Within r2SCAN, perovskite SrHfS3 (space group Pnma) is found to have an effective mass of electrons of 0.55 m_e.
Within r2SCAN, CsSn (space group P-43n) is found to have an effective mass of electrons of 2.50 m_e.
Ag3NbBr2Cl6 (space group C2/m) was studied in r2SCAN+rVV10, where its effective mass of electrons equals 2.30 m_e.
Within r2SCAN+U, BaEr2CoO5 (space group Pnma) is found to have an effective mass of electrons of 5.90 m_e.
Ga2SbTe4 (space group P4/nnc) was studied in r2SCAN+rVV10, where its effective mass of electrons equals 0.28 m_e.
ordered Mg0.75Hg0.25Br2 (space group R-3m) was studied in r2SCAN+rVV10, where its effective mass of electrons equals 0.38 m_e.
Within r2SCAN, Sr3WO6 (space group R-3) is found to have an effective mass of electrons of 1.60 m_e.
CsK3Mg2Sn2 (space group Pm) was studied in r2SCAN, where its effective mass of electrons equals 0.37 m_e.
C12H14N2O3S (space group P-1) was studied in r2SCAN+rVV10, where its effective mass of electrons equals 4.40 m_e.
Within r2SCAN, Ca2SiS4 (space group Ama2) is found to have an effective mass of electrons of 1.10 m_e.
Within r2SCAN, BaGaNpO6 (space group P312) is found to have an effective mass of electrons of 39.00 m_e.
Within r2SCAN+rVV10, Ba3Ta2S8 (space group P2/m) is found to have an effective mass of electrons of 0.53 m_e.
In10SnS14 (space group Pm) was studied in r2SCAN, where its effective mass of electrons equals 0.55 m_e.
Within r2SCAN+rVV10, CoFeS2 (space group Aem2) is found to have an effective mass of electrons of 4.20 m_e.
Within r2SCAN+rVV10, Fr2Sr2BiSb (space group P4mm) is found to have an effective mass of electrons of 0.18 m_e.
Within r2SCAN+rVV10, Hg3SiSe2F6 (space group P-3m1) is found to have an effective mass of electrons of 0.71 m_e.
Within r2SCAN+rVV10, CsTl4Br5 (space group Immm) is found to have an effective mass of electrons of 0.54 m_e.
C3H6Br2Cu2N6 (space group P2_1/m) was studied in r2SCAN+rVV10, where its effective mass of electrons equals 0.62 m_e.
TeSe2 (space group P2_1/c) was studied in r2SCAN+rVV10, where its effective mass of electrons equals 0.57 m_e.
RbCa2ReN4 (space group Pmn2_1) was studied in r2SCAN, where its effective mass of electrons equals 2.50 m_e.
Within r2SCAN+rVV10, Ba3PbUS6 (space group R-3c) is found to have an effective mass of electrons of 28.00 m_e.
C14H8N2 (space group C2/c) was studied in r2SCAN+rVV10, where its effective mass of electrons equals 5.00 m_e.
NdTbCu2O2Te2 (space group P4mm) was studied in r2SCAN, where its effective mass of electrons equals 1.20 m_e.
SrCu2O3 (space group Cmmm) was studied in r2SCAN, where its effective mass of electrons equals 3.00 m_e.
BiSbCl6 (space group P1) was studied in r2SCAN+rVV10, where its effective mass of electrons equals 0.46 m_e.
Rb2KCuO2 (space group Pnnm) was studied in r2SCAN, where its effective mass of electrons equals 0.78 m_e.
NH4YbCl3 (space group R3) was studied in r2SCAN, where its effective mass of electrons equals 0.46 m_e.
Within r2SCAN+rVV10, C3H5F5N2O2V2 (space group P21) is found to have an effective mass of electrons of 12.00 m_e.
Within r2SCAN, TbCuW2O8 (space group P-1) is found to have an effective mass of electrons of 3.90 m_e.
Within r2SCAN+U, Fe3O2(BO3) ludwigite (space group Pnma) is found to have an effective mass of electrons of 44.00 m_e.
Within r2SCAN, RbBeMnS3 (space group Cmcm) is found to have an effective mass of electrons of 1.40 m_e.
C14H15BrO (space group P2_1) was studied in r2SCAN+rVV10, where its effective mass of electrons equals 9.60 m_e.